At the r²SCAN level, Ga on Si's site at the C core of the Lomer edge dislocation in SiC (carborundum) in F-43m, #216 (Burgers vector 1/2⟨110⟩, line along ⟨110⟩, glide plane (001), core structure: 5/7 ring, one defect per 12.3 Å of line) (remark: not checked against measurements; the crystal between the cell's cores is strongly sheared) shows a transition level above the bulk valence band (0/-1, in the bulk) of 0.17 eV.